Calculated properties

1. h-BN [P63/mmc], B on N's site next to B on N's site, at the measured lattice, charge -1, spin 1/2, about Cs symmetry, nucleus: B with 1 N at 1.38 Å and 2 B at 1.56 Å, 1.56 Å from the atom with the most spin: DD-PBE0 on HSE06 geometries isotropic ¹¹B hyperfine coupling constant -13.9 MHz, dipolar hyperfine coupling T of ¹¹B (A∥ = a<sub>iso</sub> + 2T) 6.72 MHz, C<sub>Q</sub>(¹¹B) -3.47 MHz, Voronoi spin population of the atom 0.026 electrons